First-principles data

CuAuHgSiSe4 (space group I-4) by r²SCAN (remark: doubtful: the cell and its end members may not have kept one structure) → energy of mixing from Cu2HgSiSe4 and Au2HgSiSe4 in the I-42m structure -1.417 meV/atom
K4InBr5 (space group I4/m) by r²SCAN → hole mass (harmonic mean over directions) 0.782 m_e
Pd2AuZn6 (space group P-62m) by PBEsol → lowest optical phonon at the zone centre (negative if imaginary) 27.99 cm⁻¹, resistivity from phonons at 300 K (in the basal plane) 8.408 μΩ cm, resistivity from phonons at 300 K (along c) 17.20 μΩ cm, electron-phonon coupling constant λ 0.398, electrons' mean free path at 300 K 11.34 nm
CdBeSSe (space group Pmn2_1), biaxially strained by +0.8% in the (001) plane by r2SCAN+D4 → mean electronic relative permittivity 5.622, long-wavelength refractive index (mean over directions) 2.371
Hf2GeTiO8 (space group Cmmm) by PBEsol → volume 11.1 Å³ per atom
Sr3Ca3SnS8 (space group R-3m), uniaxial [11-20] strain of -3% by PET-OMAD-S (machine-learned potential) → energy relative to the unstrained cell 4.975 meV/atom, uniaxial stress, positive in tension -2.078 GPa
SrNiSiN (space group P4/nmm), constrained to the SrNiGeN lattice by HSE06 → calculated band gap 0.00 eV
Ag3TaS3Te (space group R3m) by PBEsol → elastic Debye temperature 173.0 K